According to hybrid DFT (HSE06), CuSrP(11-20) surface in P-6m2 (t_film = 10.1 Å) has a computed E_g of 0.78 eV. According to DFT (PBEsol), NiHf6Se2(10-10) surface in P-62m (t_film = 6.3 Å) has a DOS near E_F (about ±0.2 eV) of 1.163 states/eV per atom.